## a 4-atom Ta cluster on monolayer h-BN, lowest flat-lying form
r2SCAN+rVV10 results
shortest intracluster Ta–Ta distance: 2.44 Å
shortest adsorbate–N(surface) distance: 2.23 Å
overall charge state of the cluster from Bader charge analysis: 1.27 e
total Hirshfeld spin moment of the cluster: 2.0 Bohr magnetons
cluster–substrate binding energy excluding the relaxation of the detached cluster (positive = bound): 3.53 eV

## monolayer WS<sub>2</sub> with an adsorbed Ta_3 cluster, lowest flat-lying form
r2SCAN+rVV10 results
shortest intracluster Ta–Ta distance: 2.70 Å
shortest adsorbate–S(surface) distance: 2.32 Å
overall charge state of the cluster from Bader charge analysis: 2.42 e
total Hirshfeld spin moment of the cluster: 0.8 Bohr magnetons
cluster–substrate binding energy excluding the relaxation of the detached cluster (positive = bound): 5.87 eV

## cluster of 6 Ta atoms on the clean Ti termination of TiN(111), lowest flat-lying form
PBEsol results
remark: the slab's magnetism may be an artefact
shortest intracluster Ta–Ta distance: 2.54 Å
shortest adsorbate–Ti(surface) distance: 2.54 Å
overall charge state of the cluster from Bader charge analysis: -2.79 e
total Hirshfeld spin moment of the cluster: 0.0 Bohr magnetons
cluster–substrate binding energy excluding the relaxation of the detached cluster (positive = bound): 21.46 eV

## Ta_6 cluster on the clean MgO(100) surface, lowest flat-lying form
r2SCAN+rVV10 results
remark: the flat form isn't level
shortest intracluster Ta–Ta distance: 2.31 Å
shortest adsorbate–O(surface) distance: 2.07 Å
overall charge state of the cluster from Bader charge analysis: -0.24 e
total Hirshfeld spin moment of the cluster: 0.0 Bohr magnetons
cluster–substrate binding energy excluding the relaxation of the detached cluster (positive = bound): 8.12 eV

## a 4-atom Ta cluster on bare α-Al2O3(0001), lowest heaped or upright form
r2SCAN+rVV10 results
shortest intracluster Ta–Ta distance: 2.56 Å
shortest adsorbate–O(surface) distance: 2.18 Å
overall charge state of the cluster from Bader charge analysis: 0.71 e
total Hirshfeld spin moment of the cluster: 3.2 Bohr magnetons
cluster–substrate binding energy excluding the relaxation of the detached cluster (positive = bound): 6.41 eV

## Ta ad-cluster of 3 atoms on Co(0001), lowest flat-lying form
RPBE results
shortest intracluster Ta–Ta distance: 2.84 Å
shortest adsorbate–Co(surface) distance: 2.35 Å
overall charge state of the cluster from Bader charge analysis: 1.53 e
total Hirshfeld spin moment of the cluster: 0.3 Bohr magnetons
cluster–substrate binding energy excluding the relaxation of the detached cluster (positive = bound): 10.87 eV

## a 2-atom Ta cluster on monolayer MoS2, lowest flat-lying form
r2SCAN+rVV10 results
shortest intracluster Ta–Ta distance: 2.37 Å
shortest adsorbate–S(surface) distance: 2.30 Å
overall charge state of the cluster from Bader charge analysis: 1.27 e
total Hirshfeld spin moment of the cluster: 0.5 Bohr magnetons
cluster–substrate binding energy excluding the relaxation of the detached cluster (positive = bound): 3.85 eV

## Ta ad-cluster of 6 atoms on Ir(111), lowest flat-lying form
r2SCAN+rVV10 results
remark: the program warned about an electronic state
shortest intracluster Ta–Ta distance: 2.74 Å
shortest adsorbate–Ir(surface) distance: 2.44 Å
overall charge state of the cluster from Bader charge analysis: 4.48 e
total Hirshfeld spin moment of the cluster: 3.3 Bohr magnetons
cluster–substrate binding energy excluding the relaxation of the detached cluster (positive = bound): 28.88 eV

## Ta ad-cluster of 5 atoms on Cu(111), lowest heaped or upright form
r2SCAN+rVV10 results
shortest intracluster Ta–Ta distance: 2.54 Å
shortest adsorbate–Cu(surface) distance: 2.52 Å
overall charge state of the cluster from Bader charge analysis: 1.54 e
total Hirshfeld spin moment of the cluster: 0.0 Bohr magnetons
cluster–substrate binding energy excluding the relaxation of the detached cluster (positive = bound): 10.33 eV

## Ta_6 adsorbed on pristine β-Mo<sub>2</sub>N(001), lowest heaped or upright form
PBEsol results
shortest intracluster Ta–Ta distance: 2.56 Å
shortest adsorbate–N(surface) distance: 2.03 Å
overall charge state of the cluster from Bader charge analysis: 1.82 e
total Hirshfeld spin moment of the cluster: 0.0 Bohr magnetons
cluster–substrate binding energy excluding the relaxation of the detached cluster (positive = bound): 21.07 eV

## 6-atom Ta cluster supported on α-cristobalite SiO<sub>2</sub>(101) with a single-silanol density of 4.9 nm⁻², lowest flat-lying form
r2SCAN+rVV10 results
remark: may include a change of the surface itself; the flat form isn't level
shortest intracluster Ta–Ta distance: 2.31 Å
shortest adsorbate–O(surface) distance: 2.11 Å
overall charge state of the cluster from Bader charge analysis: 1.27 e
total Hirshfeld spin moment of the cluster: 0.1 Bohr magnetons
cluster–substrate binding energy excluding the relaxation of the detached cluster (positive = bound): 4.46 eV

## Ta4 cluster adsorbed on the bare (100) surface of distorted cubic TaN, lowest flat-lying form
PBEsol results
remark: a soft, vacancy-free slab, unlike the real crystal
shortest intracluster Ta–Ta distance: 2.62 Å
shortest adsorbate–N(surface) distance: 2.01 Å
overall charge state of the cluster from Bader charge analysis: 1.09 e
total Hirshfeld spin moment of the cluster: 0.0 Bohr magnetons
cluster–substrate binding energy excluding the relaxation of the detached cluster (positive = bound): 14.26 eV

## Ta_n cluster (n = 3) adsorbed on a 1T-phase HfS<sub>2</sub> monolayer, lowest flat-lying form
r2SCAN+rVV10 results
shortest intracluster Ta–Ta distance: 2.59 Å
shortest adsorbate–S(surface) distance: 2.42 Å
overall charge state of the cluster from Bader charge analysis: 2.26 e
total Hirshfeld spin moment of the cluster: 0.7 Bohr magnetons
cluster–substrate binding energy excluding the relaxation of the detached cluster (positive = bound): 7.40 eV